Computed values

Ti4Nb3Bi in P4/mmm | DFT (r2SCAN) (remark: metallic, and in good metals electrons carry most of the heat) | B/G 2.91 | P-wave velocity V_P 4.78 km s⁻¹ | transverse acoustic velocity 2.32 km s⁻¹ | v_m 2.61 km s⁻¹ | Debye temperature 294 K | minimum lattice thermal conductivity 0.75 W/mK
monoclinic MoCaO3 in P2_1/c | r2SCAN+U | B/G 2.09 | P-wave velocity V_P 7.59 km s⁻¹ | transverse acoustic velocity 4.10 km s⁻¹ | v_m 4.58 km s⁻¹ | Debye temperature 596 K | minimum lattice thermal conductivity 1.7 W/mK
tetragonal Ru2Ca2GeSi in P4mm | DFT (r2SCAN) (remark: metallic, and in good metals electrons carry most of the heat) | B/G 1.59 | P-wave velocity V_P 5.03 km s⁻¹ | transverse acoustic velocity 2.94 km s⁻¹ | v_m 3.26 km s⁻¹ | Debye temperature 356 K | minimum lattice thermal conductivity 0.82 W/mK
triclinic (C2H10N2)(C4H2O4) in P-1 | r2SCAN+rVV10 | B/G 3.41 | P-wave velocity V_P 5.02 km s⁻¹ | transverse acoustic velocity 2.31 km s⁻¹ | v_m 2.60 km s⁻¹ | Debye temperature 389 K | minimum lattice thermal conductivity 1.4 W/mK
cubic GaAgMgLa in F-43m | DFT (r2SCAN) (remark: metallic, and in good metals electrons carry most of the heat) | B/G 2.62 | P-wave velocity V_P 3.87 km s⁻¹ | transverse acoustic velocity 1.95 km s⁻¹ | v_m 2.18 km s⁻¹ | Debye temperature 228 K | minimum lattice thermal conductivity 0.53 W/mK
orthorhombic GaYCa in Pnma | DFT (r2SCAN) (remark: metallic, and in good metals electrons carry most of the heat) | B/G 1.67 | P-wave velocity V_P 3.78 km s⁻¹ | transverse acoustic velocity 2.18 km s⁻¹ | v_m 2.42 km s⁻¹ | Debye temperature 240 K | minimum lattice thermal conductivity 0.50 W/mK
orthorhombic zinc sulphate in Cmcm | DFT (r2SCAN) | B/G 1.78 | P-wave velocity V_P 5.86 km s⁻¹ | transverse acoustic velocity 3.32 km s⁻¹ | v_m 3.69 km s⁻¹ | Debye temperature 493 K | minimum lattice thermal conductivity 1.4 W/mK
orthorhombic GaZn2Mg6 in Immm | DFT (r2SCAN) (remark: metallic, and in good metals electrons carry most of the heat) | B/G 2.44 | P-wave velocity V_P 4.83 km s⁻¹ | transverse acoustic velocity 2.49 km s⁻¹ | v_m 2.79 km s⁻¹ | Debye temperature 306 K | minimum lattice thermal conductivity 0.74 W/mK
orthorhombic Tl2MnF5·H2O in Cmcm | r2SCAN+U+rVV10 | B/G 2.48 | P-wave velocity V_P 2.93 km s⁻¹ | transverse acoustic velocity 1.50 km s⁻¹ | v_m 1.68 km s⁻¹ | Debye temperature 209 K | minimum lattice thermal conductivity 0.57 W/mK
orthorhombic AlMnZr in Amm2 | DFT (r2SCAN) (remark: metallic, and in good metals electrons carry most of the heat) | B/G 1.18 | P-wave velocity V_P 6.13 km s⁻¹ | transverse acoustic velocity 3.87 km s⁻¹ | v_m 4.25 km s⁻¹ | Debye temperature 490 K | minimum lattice thermal conductivity 1.2 W/mK
trigonal V8Nb3Zr in P3m1 | DFT (r2SCAN) (remark: metallic, and in good metals electrons carry most of the heat) | B/G 8.52 | P-wave velocity V_P 5.48 km s⁻¹ | transverse acoustic velocity 1.75 km s⁻¹ | v_m 1.99 km s⁻¹ | Debye temperature 238 K | minimum lattice thermal conductivity 0.81 W/mK
monoclinic Li5VP2O8F2 in P2_1/c | r2SCAN+U | B/G 1.80 | P-wave velocity V_P 7.05 km s⁻¹ | transverse acoustic velocity 3.99 km s⁻¹ | v_m 4.43 km s⁻¹ | Debye temperature 616 K | minimum lattice thermal conductivity 1.8 W/mK